Calculated properties

crystal & symmetry & system & theory & remark & result \\
\hline
lead selenide (Pb$_5$Se$_7$) & C2/m, No. 12 & - & SOGGA11 & - & V/N 27.7 Å3/atom \\
WRuCN & Amm2, No. 38 & - & HSE06 & - & formation energy 0.19 eV per atom \\
Pt-Zn-Al compound PtZn$_2$Al & P6$_3$/mmc, No. 194 & - & BLYP & - & formation energy -0.57 eV per atom \\
Hf-Ti-Mn-Al compound Hf$_2$TiMnAl$_3$ & P6mm, No. 183 & - & r2SCAN & doubtful & calculated band-gap energy 0.00 eV \\
O1-nickel dioxide & P$\bar{3}$m1, No. 164 & uniaxial strain ε = +1.6% along [1$\bar{1}$00] & vdW-DF2 & doubtful: it relaxed to a cell whose proportions differ from the given one's by over 8% & energy difference ΔE with respect to the unstrained lattice 2.030 meV atom⁻¹; σ$_{uniaxial}$ (tensile > 0) 4.315 GPa \\
Ga$_2$InS$_2$Se & Cm, No. 8 & - & MACE-MPA-0+D3(BJ) (machine-learned potential) & - & isotropic shear modulus μ (Hill approximation) 13.99 GPa; Young's modulus (Voigt–Reuss–Hill average) 36.27 GPa; max. Γ phonon freq. (computed cell) 332.4 cm⁻¹; Poisson's ratio (Voigt–Reuss–Hill average) 0.296 \\
SrCr2C2 & I4/mmm & +0.5% biaxial strain in the (001) plane & PBEsol & - & calculated band-gap energy 0.00 eV \\
titanium molybdenum silicide (Ti$_3$MoSi$_2$) & Fmm2, No. 42 & - & vdW-DF3-opt1 & - & mean density of states in a window of roughly ±0.4 eV centred on E$_F$ 0.748 states/eV per atom; Ti$_2$Si–Mo$_2$Si mixing energy (I4/mcm endmembers as reference) -51.45 meV atom⁻¹ \\
indium tin sulfide (In$_2$SnS) & I$\bar{4}$2d, No. 122 & under biaxial strain of -1.5% in the (001) plane & PBEsol & - & lowest zone-center optical phonon frequency (negative if imaginary) 35.47 cm⁻¹ \\
cubic perovskite CsMgCl3 & Pm-3m & - & SevenNet-0 (machine-learned potential) & - & lowest zone-center optical phonon frequency (negative if imaginary) 65.73 cm⁻¹ \\
CsCl-type RhMn & - & +2.4% (110) biaxial strain, out-of-plane dimension fixed & HSEsol & - & net spin moment 2.49 Bohr magnetons per atom \\
scandium indium nitride (Sc$_2$InN$_3$) & Pmmm, No. 47 & - & PBEsol & - & V/N 11.7 Å3/atom \\
scandium indium nitride (ScInN$_2$) & I4$_1$/amd, No. 141 & - & vdW-DF-cx & doubtful: it includes the strain energy of another functional's geometry & formation energy -1.15 eV per atom \\
GeSb$_2$Se$_2$Te$_2$ & R$\bar{3}$m, No. 166 & under biaxial strain of -2% in the (10$\bar{1}$0) plane & PET-OMat-S (machine-learned potential) & - & V/N 27.0 Å3/atom \\
zirconium tin oxide (ZrSnO$_4$) & I$\bar{4}$m2, No. 119 & under biaxial strain of +1.6% in the (001) plane & rigid-ion Morse (force field) & - & V/N 14.0 Å3/atom \\
indium gallium aluminum phosphide (In$_4$GaAl$_3$P$_8$) & I$\bar{4}$m2, No. 119 & - & PBEsol & - & B$_0$ 76 GPa \\
In$_4$NP$_2$As & Cm, No. 8 & - & HSE06 & - & calculated band-gap energy 0.00 eV \\
In$_2$Ni$_4$Ir$_2$BC & I4/mmm, No. 139 & - & HSE06 & - & mean density of states in a window of roughly ±0.4 eV centred on E$_F$ 0.347 states/eV per atom; max. Γ phonon freq. (computed cell) 885.4 cm⁻¹; IrNi$_2$InB–IrNi$_2$InC mixing energy (P4/mmm endmembers as reference) 6.018 meV atom⁻¹ \\
barium orthogermanate & I4/mmm, No. 139 & - & Hartree-Fock & - & calculated E$_g$^dir 12.92 eV \\
Sr$_2$Ca$_2$Pb$_2$P$_2$BiSb & Cm, No. 8 & - & rMS-RPBEl & - & calculated band-gap energy 0.42 eV \\
SnZnCu$_2$S$_3$Se & P1, No. 1 & uniaxial strain ε = -1% along [010] & PBEsol & without LO-TO splitting & top zone-centre optical mode 329 cm⁻¹ \\
W-Ru-Cu compound W$_2$Ru$_5$Cu & Amm2, No. 38 & - & PBEsol & - & mean density of states in a window of roughly ±0.2 eV centred on E$_F$ 0.793 states/eV per atom; isotropic shear modulus μ (Hill approximation) 154.8 GPa; Young's modulus (Voigt–Reuss–Hill average) 399.9 GPa; Poisson's ratio (Voigt–Reuss–Hill average) 0.292; isotropic aggregate V$_P$ 6.081 km s⁻¹; polycrystalline transverse sound velocity 3.296 km s⁻¹ \\
In$_4$CuSb$_4$S & R3m, No. 160 & - & r2SCAN & - & V/N 31.5 Å3/atom \\
GaSc2BP4 & Pm & - & r2SCAN & - & mean distance between the scandium site and the 4 closest atoms 2.664 Å \\